Calculations on monoclinic β-Ga2O3 (C2/m) with 8.33% of the Ga atoms replaced by Si (3.2×10²¹ cm⁻³) (periodically repeated neutral dopants, site with 4 O neighbors, r2SCAN lattice constants of the pristine host, no SOC) with TASK on r2SCAN geometries (remark: the same calculation in HSE06 missed its lab check) yield an optical effective mass along a (undoped host with as many electrons in rigid bands) of 0.648 m_e, an optical effective mass along b (undoped host with as many electrons in rigid bands) of 0.576 m_e and an optical effective mass normal to a and b (undoped host with as many electrons in rigid bands) of 0.571 m_e.